Task: estimate the DFT-PBEsol result for Fe<sub>2</sub>AlB<sub>2</sub> (Cmmm, orthorhombic) ((001) biaxial strain, ε<sub>∥</sub> = +2.4%, ε<sub>⊥</sub> = 0).
Answer: mean nearest-neighbour (NN) spacing 2.032 Å, minimum distance from Al to its nearest neighbors 2.330 Å and distance from aluminum to the furthest atom in its first coordination sphere 2.330 Å

Task: estimate the DFT-r2SCAN result for Ti<sub>6</sub>SnBi<sub>2</sub> (P-62m, hexagonal) (constrained to the Zr<sub>6</sub>SnBi<sub>2</sub> lattice).
Answer: mean nearest-neighbour (NN) spacing 2.879 Å and avg. 1NN shell distance (Ti site) 3.171 Å

Q: What does DFT-r2SCAN give for Pt<sub>9</sub>AuSn<sub>2</sub> (P4/mmm, tetragonal) ((001) biaxial strain, ε<sub>∥</sub> = +3%, ε<sub>⊥</sub> = 0)?
A: The mean nearest-neighbour (NN) spacing is 2.844 Å, the minimum distance from Sn to its nearest neighbors is 2.816 Å and the distance from tin to the furthest atom in its first coordination sphere is 2.940 Å.

Task: estimate the DFT-HSE06 result for rhombohedral LaGaO3 (R-3c) (+5.4% shear strain between [0001] and [1-100]).
Answer: mean nearest-neighbour (NN) spacing 2.052 Å, minimum distance from O to its nearest neighbors 1.947 Å and distance from oxygen to the furthest atom in its first coordination sphere 2.015 Å

Q: What does DFT-PBEsol give for LuNi6Se8 (Fm-3m) (on the lattice of LuCu6Se8)?
A: The mean nearest-neighbour (NN) spacing is 2.423 Å and the average distance from the Ni site to its 4 nearest neighbors is 2.390 Å.

Task: estimate the DFT-HSE06 result for Cd2SeTe (P3m1) (+4.5% shear strain between [0001] and [11-20]).
Answer: mean nearest-neighbour (NN) spacing 2.706 Å, minimum distance from Te to its nearest neighbors 2.794 Å and distance from tellurium to the furthest atom in its first coordination sphere 2.847 Å

Task: estimate the DFT-r2SCAN result for Cu3Au-type PtNi<sub>3</sub> ([110], [001] shear strain component = +2.4%).
Answer: mean nearest-neighbour (NN) spacing 2.541 Å, minimum distance from Pt to its nearest neighbors 2.541 Å and distance from platinum to the furthest atom in its first coordination sphere 2.584 Å

Task: estimate the DFT-PBEsol result for ZnMnAsO (P4/nmm, tetragonal) (↑↑↓↓ spin order).
Answer: mean nearest-neighbour (NN) spacing 2.249 Å

Task: estimate the rev-vdW-DF2 result for manganese disulfide (MnS<sub>2</sub>) (P6<sub>3</sub>mc, hexagonal) ((0001) biaxial strain, ε<sub>∥</sub> = -3.6%, ε<sub>⊥</sub> = 0).
Answer: mean nearest-neighbour (NN) spacing 2.294 Å, minimum distance from Mn to its nearest neighbors 2.291 Å and distance from manganese to the furthest atom in its first coordination sphere 2.300 Å

Task: estimate the DFT-r2SCAN result for Co<sub>2</sub>Pt<sub>3</sub>Ni<sub>2</sub> (I4mm, tetragonal) (under uniaxial strain of +2.4% in the [110] direction, other dimensions fixed).
Answer: mean nearest-neighbour (NN) spacing 2.551 Å and distance from cobalt to the furthest atom in its first coordination sphere 2.701 Å

Task: estimate the DFT-r2SCAN result for SrAuO<sub>2</sub> (Cmmm, orthorhombic) (remark: doubtful: two programs disagree under PBEsol).
Answer: mean nearest-neighbour (NN) spacing 2.189 Å

Q: What does DFT-r2SCAN give for rutile VO2 (P42/mnm) (+3% uniaxial strain along [110], other dimensions held)?
A: The mean nearest-neighbour (NN) spacing is 1.918 Å, the minimum distance from O to its nearest neighbors is 1.909 Å and the distance from oxygen to the furthest atom in its first coordination sphere is 2.004 Å.

Q: What does DFT-HSE06 give for CaMg<sub>2</sub>CdSe<sub>4</sub> (Fmmm, orthorhombic) (constrained to the CaMg<sub>2</sub>MnSe<sub>4</sub> lattice)?
A: The mean nearest-neighbour (NN) spacing is 2.748 Å and the average distance from the Cd site to its 6 nearest neighbors is 2.776 Å.

Q: What does DFT-r2SCAN give for BaCaN<sub>4</sub> (C2, monoclinic) ([001], [010] shear strain component = +4.5%)?
A: The mean nearest-neighbour (NN) spacing is 1.641 Å, the minimum distance from Ba to its nearest neighbors is 2.585 Å and the distance from barium to the furthest atom in its first coordination sphere is 3.057 Å.

Task: estimate the DFT-r2SCAN result for Sc<sub>5</sub>SiSe<sub>4</sub>S (C2/m, monoclinic) ((001) biaxial strain, ε<sub>∥</sub> = -3%, ε<sub>⊥</sub> = 0).
Answer: mean nearest-neighbour (NN) spacing 2.599 Å, minimum distance from Si to its nearest neighbors 2.610 Å and distance from silicon to the furthest atom in its first coordination sphere 2.643 Å

Task: estimate the DFT-r2SCAN result for MgZnGeO<sub>4</sub> (Cm, monoclinic) (constrained to the MgZnHfO<sub>4</sub> lattice) (remark: doubtful: a control may not isolate what it is meant to, or may not be quite as described).
Answer: mean nearest-neighbour (NN) spacing 1.934 Å and average distance from the Ge site to its 6 nearest neighbors 2.012 Å

Q: What does DFT-r2SCAN give for Ti<sub>2</sub>SiGe (Pmmm, orthorhombic) ([001], [100] shear strain component = +4.5%)?
A: The mean nearest-neighbour (NN) spacing is 2.622 Å, the minimum distance from Si to its nearest neighbors is 2.622 Å and the distance from silicon to the furthest atom in its first coordination sphere is 2.940 Å.

Q: What does DFT-PBEsol give for RhCo<sub>3</sub> (P-6m2, hexagonal) (under uniaxial strain of +1% in the [0001] direction, other dimensions fixed)?
A: The mean nearest-neighbour (NN) spacing is 2.472 Å, the minimum distance from Rh to its nearest neighbors is 2.553 Å and the distance from rhodium to the furthest atom in its first coordination sphere is 2.587 Å.

Q: What does DFT-PBEsol give for Co<sub>4</sub>Ag<sub>3</sub> (I4/mmm, tetragonal) (constrained to the Ir<sub>4</sub>Ag<sub>3</sub> lattice)?
A: The mean nearest-neighbour (NN) spacing is 2.533 Å and the average distance from the Co site to its 12 nearest neighbors is 2.681 Å.

Task: estimate the rev-vdW-DF2 result for CdGeCl<sub>4</sub> (C2/m, monoclinic) (constrained to the CdGeBr<sub>4</sub> lattice).
Answer: mean nearest-neighbour (NN) spacing 2.698 Å and average distance from the Cl site to its 3 nearest neighbors 2.714 Å

Q: What does DFT-r2SCAN give for Ga<sub>3</sub>Al<sub>4</sub>N<sub>3</sub>As<sub>4</sub> (Imm2, orthorhombic) ([010], [001] shear strain component = +2.25%)?
A: The mean nearest-neighbour (NN) spacing is 2.159 Å, the minimum distance from Al to its nearest neighbors is 2.009 Å and the distance from aluminum to the furthest atom in its first coordination sphere is 2.391 Å.

Q: What does DFT-r2SCAN give for Sr<sub>2</sub>Pd<sub>4</sub>As<sub>3</sub>Pb (P-4m2, tetragonal) ((110) biaxial strain, ε<sub>∥</sub> = -2.25%, ε<sub>⊥</sub> = 0)?
A: The mean nearest-neighbour (NN) spacing is 2.671 Å, the minimum distance from Pd to its nearest neighbors is 2.412 Å and the distance from palladium to the furthest atom in its first coordination sphere is 2.683 Å.

Q: What does DFT-r2SCAN give for Nb<sub>6</sub>FeBi<sub>2</sub> (P-62m, hexagonal) ((11-20) biaxial strain, ε<sub>∥</sub> = -4.5%, ε<sub>⊥</sub> = 0)?
A: The mean nearest-neighbour (NN) spacing is 2.635 Å and the distance from niobium to the furthest atom in its first coordination sphere is 3.439 Å.

Q: What does rev-vdW-DF2 give for MnCr<sub>2</sub>O<sub>8</sub> (P-3, trigonal) (spin spiral with a rotation angle of 120°)?
A: The mean nearest-neighbour (NN) spacing is 1.667 Å.

Task: estimate the DFT-PBEsol result for Nb2TaN3 (I4/mmm) (on the lattice of Nb2VN3).
Answer: mean nearest-neighbour (NN) spacing 2.122 Å and average distance from the Ta site to its 6 nearest neighbors 2.138 Å

Q: What does DFT-r2SCAN give for Mo<sub>3</sub>Au<sub>2</sub> (I4/mmm, tetragonal) (constrained to the Nb<sub>3</sub>Au<sub>2</sub> lattice)?
A: The mean nearest-neighbour (NN) spacing is 2.743 Å and the average distance from the Mo site to its 14 nearest neighbors is 2.995 Å.

Task: estimate the DFT-r2SCAN result for SrCd<sub>2</sub>Sb<sub>2</sub> (P-3m1, trigonal) (constrained to the SrCd<sub>2</sub>As<sub>2</sub> lattice).
Answer: mean nearest-neighbour (NN) spacing 2.842 Å and average distance from the Sb site to its 7 nearest neighbors 2.946 Å

Q: What does DFT-r2SCAN give for K<sub>4</sub>NiP<sub>2</sub> (R-3m, rhombohedral) (constrained to the K<sub>4</sub>PtP<sub>2</sub> lattice)?
A: The mean nearest-neighbour (NN) spacing is 2.847 Å and the average distance from the Ni site to its 2 nearest neighbors is 2.125 Å.

Q: What does DFT-r2SCAN give for TaW<sub>5</sub>Mo (Fmm2, orthorhombic) ((001) biaxial strain, ε<sub>∥</sub> = -4.5%, ε<sub>⊥</sub> = 0)?
A: The mean nearest-neighbour (NN) spacing is 2.635 Å, the minimum distance from Ta to its nearest neighbors is 2.635 Å and the distance from tantalum to the furthest atom in its first coordination sphere is 2.762 Å.

Q: What does DFT-PBEsol give for Pt<sub>3</sub>SSe<sub>3</sub>Te<sub>2</sub> (Cm, monoclinic) ((001) biaxial strain, ε<sub>∥</sub> = +2%, ε<sub>⊥</sub> = 0)?
A: The mean nearest-neighbour (NN) spacing is 2.535 Å, the minimum distance from S to its nearest neighbors is 2.396 Å and the distance from sulfur to the furthest atom in its first coordination sphere is 2.459 Å.

Task: estimate the r2SCAN+D3(BJ) result for V<sub>2</sub>Se (P4/nmm, tetragonal) (under uniaxial strain of +2.4% in the [001] direction, other dimensions fixed).
Answer: mean nearest-neighbour (NN) spacing 2.541 Å, minimum distance from Se to its nearest neighbors 2.509 Å and distance from selenium to the furthest atom in its first coordination sphere 2.633 Å

Task: estimate the DFT-PBEsol result for Co4Ag (R-3m) (on the lattice of Co4Cu).
Answer: mean nearest-neighbour (NN) spacing 2.365 Å and average distance from the Ag site to its 12 nearest neighbors 2.548 Å